Calculated properties

In experiments on Fe (Im-3m), the density is 7.86 g/cm³ (pure) and a = 2.87 Å (approximate). DFT-PBEsol predicts that alpha-iron has a ρ of 8.471 g/cm³, a mean distance to the closest neighbouring atom of 2.423 angstrom, a unit-cell edge length a of 2.798 angstrom and a Fe-site bond length averaged over the 8 nearest neighbours of 2.423 angstrom. DFT-PBE predicts that Cr3MnLi2O8 (P6_3mc) has a ρ of 4.319 g/cm³, a mean distance to the closest neighbouring atom of 1.910 angstrom, a unit-cell edge length a of 5.799 angstrom, a unit-cell parameter c of 9.316 angstrom and a Cr-site bond length averaged over the 6 nearest neighbours of 1.966 angstrom. DFT (LDA) gives PbCuO2 (P4/mmm) a ρ of 9.692 g/cm³, a mean distance to the closest neighbouring atom of 2.103 angstrom, a unit-cell edge length a of 3.878 angstrom, a unit-cell parameter c of 3.449 angstrom and a Pb-site bond length averaged over the 8 nearest neighbours of 2.595 angstrom. DFT-PBEsol predicts that Li3InN2 (I41/amd) has a ρ of 3.949 g/cm³, a mean distance to the closest neighbouring atom of 1.942 angstrom, a unit-cell edge length a of 7.362 angstrom, a unit-cell parameter c of 10.16 angstrom and an In-site bond length averaged over the 2 nearest neighbours of 2.042 angstrom. DFT-PBEsol predicts that PdCo3Fe4 (P4/mmm) (ordering with P4/mmm symmetry, 50% of pairs unlike) has a ρ of 9.084 g/cm³ and a mean distance to the closest neighbouring atom of 2.451 angstrom. When CaTiO3 (Pm-3m) is measured, a = 3.81 Å (E2_1 (perovskite type)). When CaTiO3 (Pnma) is measured, the density is 4 g/cm³. DFT-PBE gives cubic perovskite calcium titanate a ρ of 3.854 g/cm³, a mean distance to the closest neighbouring atom of 2.103 angstrom, a unit-cell edge length a of 3.884 angstrom and a Ca-site bond length averaged over the 12 nearest neighbours of 2.746 angstrom. DFT-PBE predicts that CdMgGe2O4 (Pm) has a ρ of 3.969 g/cm³, a mean distance to the closest neighbouring atom of 1.953 angstrom, a unit-cell edge length a of 5.751 angstrom, a b lattice parameter of 3.305 angstrom, a unit-cell parameter c of 7.774 angstrom and a β (conventional cell) of 101.6 degrees. As measured, GaN (P63mc) has a density of 6.15 g/cm³ (298 K). rVV10 predicts that gallium nitride (P6_3/mmc) has a ρ of 4.357 g/cm³, a mean distance to the closest neighbouring atom of 1.868 angstrom, a unit-cell edge length a of 3.235 angstrom, a unit-cell parameter c of 7.042 angstrom and a Ga-site bond length averaged over the 3 nearest neighbours of 1.868 angstrom. Measurements on InN (P63mc) find a density of 6.81 g/cm³ (298 K). DFT-PBEsol gives indium nitride (Pa-3) a ρ of 7.455 g/cm³, a mean distance to the closest neighbouring atom of 2.130 angstrom, a unit-cell edge length a of 6.123 angstrom and a N-site bond length averaged over the 4 nearest neighbours of 2.187 angstrom. DFT-PBEsol gives CeMg (Pm-3m) (+2.4% uniaxial strain along [001]) a ρ of 5.133 g/cm³, a mean distance to the closest neighbouring atom of 3.258 angstrom, a d_min(Mg–first shell) of 3.258 angstrom, a distance from magnesium to the furthest atom in its first coordination sphere of 3.258 angstrom and an average transverse strain of -1.041 %. Experimentally, Sn2Pt (Fm-3m) has a = 6.425 Å (fluorite type). DFT-PBEsol predicts that fluorite-type Sn2Pt has a ρ of 10.73 g/cm³, a mean distance to the closest neighbouring atom of 2.791 angstrom, a unit-cell edge length a of 6.444 angstrom and a Sn-site bond length averaged over the 4 nearest neighbours of 2.791 angstrom. DFT-PBE predicts that SnSiO4 (Imm2) has a ρ of 2.704 g/cm³, a mean distance to the closest neighbouring atom of 1.704 angstrom, a unit-cell edge length a of 5.757 angstrom, a b lattice parameter of 9.187 angstrom, a unit-cell parameter c of 9.789 angstrom and a Sn-site bond length averaged over the 4 nearest neighbours of 1.944 angstrom. DFT-PBEsol gives ordered Sn0.5Ge0.5Se (P4/mmm) a ρ of 6.059 g/cm³, a mean distance to the closest neighbouring atom of 2.881 angstrom, a unit-cell edge length a of 4.075 angstrom, a unit-cell parameter c of 5.766 angstrom and a Se-site bond length averaged over the 6 nearest neighbours of 2.882 angstrom. DFT-PBEsol predicts that GeTiO3 (Pm-3m) has a ρ of 4.946 g/cm³, a mean distance to the closest neighbouring atom of 2.078 angstrom, a unit-cell edge length a of 3.839 angstrom and a Ge-site bond length averaged over the 12 nearest neighbours of 2.714 angstrom. DFT-PBEsol gives ordered CdS0.5Se0.5 (P3m1) a ρ of 5.263 g/cm³, a mean distance to the closest neighbouring atom of 2.567 angstrom, a unit-cell edge length a of 4.215 angstrom, a unit-cell parameter c of 20.67 angstrom and a Cd-site bond length averaged over the 4 nearest neighbours of 2.583 angstrom. DFT-PBEsol gives TiTaC2 (P4/mmm) a ρ of 10.01 g/cm³, a mean distance to the closest neighbouring atom of 2.186 angstrom, a unit-cell edge length a of 3.097 angstrom, a unit-cell parameter c of 4.372 angstrom and a Ti-site bond length averaged over the 6 nearest neighbours of 2.189 angstrom. rev-vdW-DF2 predicts that Bi4SeTe5 (Cm) has a ρ of 7.778 g/cm³, a mean distance to the closest neighbouring atom of 2.954 angstrom, a unit-cell edge length a of 15.63 angstrom, a b lattice parameter of 4.312 angstrom, a unit-cell parameter c of 9.867 angstrom and a β (conventional cell) of 94.30 degrees. DFT-PBE gives TiZrCa2O6 (Amm2) a ρ of 3.763 g/cm³, a mean distance to the closest neighbouring atom of 2.004 angstrom, a unit-cell edge length a of 3.869 angstrom, a b lattice parameter of 7.766 angstrom and a Ca-site bond length averaged over the 8 nearest neighbours of 2.624 angstrom. DFT-PBEsol gives Ta2Mo3C5 (P-6m2) a ρ of 11.14 g/cm³, a mean distance to the closest neighbouring atom of 2.190 angstrom, a unit-cell edge length a of 2.937 angstrom, a unit-cell parameter c of 14.17 angstrom and a Mo-site bond length averaged over the 6 nearest neighbours of 2.181 angstrom. DFT-PBE gives Ta3SbO10 (Pm) a ρ of 6.916 g/cm³, a mean distance to the closest neighbouring atom of 1.942 angstrom, a unit-cell edge length a of 6.851 angstrom, a b lattice parameter of 3.876 angstrom, a unit-cell parameter c of 7.770 angstrom and a β (conventional cell) of 106.4 degrees. DFT-PBEsol predicts that YScBN3 (I4mm) has a ρ of 4.423 g/cm³, a mean distance to the closest neighbouring atom of 1.661 angstrom, a unit-cell edge length a of 3.435 angstrom, a unit-cell parameter c of 11.88 angstrom and a B-site bond length averaged over the 6 nearest neighbours of 2.113 angstrom. DFT-PBEsol predicts that MoTa5C3N3 (Imm2) has a ρ of 13.02 g/cm³, a mean distance to the closest neighbouring atom of 2.076 angstrom, a unit-cell edge length a of 5.800 angstrom, a b lattice parameter of 9.063 angstrom, a unit-cell parameter c of 5.235 angstrom and a Mo-site bond length averaged over the 3 nearest neighbours of 2.028 angstrom. In experiments on S (octahedral (orthorhombic), Fddd), the density is 2.07 g/cm³ (273 K). DFT-PBE gives sulfur (Pbam) a ρ of 1.996 g/cm³, a mean distance to the closest neighbouring atom of 1.987 angstrom, a b lattice parameter of 8.871 angstrom, a unit-cell parameter c of 2.540 angstrom and a S-site bond length averaged over the 6 nearest neighbours of 2.851 angstrom. DFT-PBE gives ZrVMn (Imma) a ρ of 7.075 g/cm³, a mean distance to the closest neighbouring atom of 2.655 angstrom, a unit-cell edge length a of 5.061 angstrom, a b lattice parameter of 5.182 angstrom, a unit-cell parameter c of 7.056 angstrom and a V-site bond length averaged over the 12 nearest neighbours of 2.759 angstrom.